Computed values

## Ti4NbN5 in #12
r²SCAN results
DOS(EF): 0.41 per eV per atom

## VMoN2 in #194
r²SCAN results
V 3d partial density of states at the Fermi level per eV per V atom: 0.78
Mo 4d partial density of states at the Fermi level per eV per Mo atom: 0.40
N 2p partial density of states at the Fermi level per eV per N atom: 0.10

## CuGeO3 in #2
r²SCAN results
hole mass along an axis tilted 11° from [01−1]: 12 mₑ
hole mass along an axis tilted 17° from [1−1−1]: 18 mₑ
mh* (14° from a): 41 mₑ

## AmB4O7 in #31
r²SCAN results
mean atomic volume: 8.5 Å3/atom

## Nb2Si in #189
r²SCAN results
mean Bader charge on niobium atoms: 0.67 e
mean Bader charge on silicon atoms: -1.35 e

## Ca5Si2O8(CO3) in P21/c
r²SCAN results
modulus of rigidity: 49.8 GPa
modulus of elasticity in tension: 125 GPa
Poisson's ratio: 0.25
D_calc: 3.05 g/cm³
bulk modulus −V(∂P/∂V): 83.5 GPa
A^U: 0.28
expt.: density 3 g/cm³ (paraspurrite, single crystal, measured specific gravity)

## Rb2Er2PaTe6 in #12
r²SCAN+rVV10 shifted to the HSE06 gap results
remark: 4f levels left out
calculated absorption onset relative to the band gap: 0.29 eV
direct absorption onset at α = 10 μm⁻¹: 3.75 eV
direct optical absorption coefficient α at λ = 589 nm: 0.00 per μm
maximum theoretical PV efficiency for a 0.5-micrometer-thick absorber (direct absorption only): 9.4 %

## LaClF2 in #63
r²SCAN shifted to the HSE06 gap results
direct absorption onset at α = 1 μm⁻¹: 6.92 eV
calculated absorption onset relative to the band gap: 0.19 eV
direct absorption onset at α = 10 μm⁻¹: 7.03 eV
direct optical absorption coefficient α at λ = 589 nm: 0.00 per μm
maximum theoretical PV efficiency for a 0.5-micrometer-thick absorber (direct absorption only): 0.0 %

## AgZr3S6 in R-3
r²SCAN results
shortest Zr–S bond length: 2.57 angstrom
shortest Ag–S bond length: 2.72 angstrom

## La3AgO6 in P2/m
r²SCAN shifted to the HSE06 gap results
n(589 nm) at 46° from the a axis: 2.06
index of refraction at 589 nm for light polarized 32° from the c-axis: 2.45
refractive index n along [010] at λ = 589 nm: 2.52

## Cs2Cu2PdBr6 in #12
r²SCAN+rVV10 results
Br 4p electron count per atom (filled states): 5.5
normalized first moment of the occupied Br 4p projected density of states about the VBM: -2.99 eV

## Ti2Mo4Sn3C3 in #15
r²SCAN results
product of resistivity and electron mean free path along the least favourable axis: 23.6 ×10⁻¹⁶ Ω m²

## RaNH in I4mm
r²SCAN results
shortest N–H bond length: 1.04 angstrom
shortest Ra–N bond length: 2.63 angstrom

## Cu3TiF8 in C222
r²SCAN+U results
fractional change in magnetic moment per fractional change in volume: -1.06
bulk modulus −V(∂P/∂V): 40.7 GPa

## Pd5GaP in P4/mmm
r²SCAN results
C11: 251 GPa
C12: 171 GPa
C13: 127 GPa
C33: 276 GPa
C44: 66.5 GPa
C66: 107 GPa

## CsLaZnTe3 in #63
r²SCAN + SOC results
spin-splitting energy ΔE (VB): 0.00 meV
valence-band spin-splitting strength αv: 0.00 eV Å
conduction-band spin splitting: 0.00 meV
coefficient α of the linear-in-k spin splitting in the conduction band: 0.00 eV Å

## MnTa2F12 in P-1
r²SCAN+U+rVV10 shifted to the HSE06 gap results
index of refraction at 589 nm for light polarized 39° from the c-axis: 1.55
RI at 589 nm (vibration direction 22° from b): 1.57
n(589 nm) at 32° from the a axis: 1.57

## SrPtP in #26
r²SCAN results
mean atomic volume: 21.8 Å3/atom

## MnZn2 in #191
r²SCAN results
shortest Zn–Zn distance: 2.44 angstrom
shortest Mn–Mn distance: 2.77 angstrom

## NpCl5 in #87
r²SCAN+rVV10 shifted to the HSE06 gap results
RI (long-wavelength limit): 1.96
high-frequency dielectric constant: 3.84
n(589 nm): 2.05
static electronic birefringence: 0.203
birefringence value (Δn) at λ = 589 nm: 0.248
Abbe value: 13

## Sc6PtSn2 in #189
r²SCAN results
product of resistivity and electron mean free path along the least favourable axis: 61.5 ×10⁻¹⁶ Ω m²
spin polarisation of the current: 15 %

## Mg2NiSn2 in #12
r²SCAN results
formation enthalpy: -0.20 eV/atom

## VRu2Rh in #123
r²SCAN results
V 3d partial density of states at the Fermi level per eV per V atom: 0.76
Ru 4d partial density of states at the Fermi level per eV per Ru atom: 1.00
Rh 4d partial density of states at the Fermi level per eV per Rh atom: 0.54

## CaCrRhP2 in I-4m2
r²SCAN results
bulk modulus: 111 GPa

## Cs2InPuBr6 in P21/c
r²SCAN+U results
formation enthalpy: -1.80 eV/atom

## LiPdAu2O4 in #12
r²SCAN results
Pd 4d partial density of states at the Fermi level per eV per Pd atom: 0.24
Au 5d partial density of states at the Fermi level per eV per Au atom: 0.58
O 2p partial density of states at the Fermi level per eV per O atom: 0.34

## SiH3I in #14
r²SCAN+rVV10 results
pressure derivative of the band gap: -260 meV/GPa
calculated hydrostatic deformation potential of the gap (dE_g/dlnV): 2.05 eV
calculated derivative of the smallest direct gap with respect to ln V: 0.50 eV
bulk modulus −V(∂P/∂V): 7.9 GPa

## Ba3Zn2Sn2 in #12
r²SCAN results
CIE L*: 73
a* value: -3
b* (CIELAB color): 5
chroma C*: 6

## Y4ScTe5 in #87
r²SCAN+rVV10 results
average QTAIM atomic volume of Y: 17.2 Å³
average QTAIM atomic volume of Sc: 13.1 Å³
average QTAIM atomic volume of Te: 40.0 Å³

## Rb2Ca3Br8 in C2/m
HSE06 results
calculated energy band gap: 5.77 eV

## Pd6AuBi2 in C2/m
r²SCAN results
mean atomic volume: 17.5 Å3/atom

## Sc6SbAs2Te3 in #12
r²SCAN results
real part of the dielectric constant at a wavelength of 633 nm: 6.6
imaginary permittivity ε″ at 633 nm: 8.5